With ωB97X-D3(BJ), we obtain for gaseous SiClI3⁻ (doublet, anion of: chlorotriiodosilane) a θ_max(I–Si–I) of 145 deg.